Calculated properties

r²SCAN+U run on MnTiGeO6 in P4_2nm, at 300 K finished: median free path (heat carriers) = 58 nm, median speed (heat carriers) = 4.6 km/s, median lifetime (heat carriers) = 11 ps
r²SCAN run on LaY2TaO7 in Cmcm, at 300 K finished: median free path (heat carriers) = 27 nm, median speed (heat carriers) = 3.1 km/s, median lifetime (heat carriers) = 6.5 ps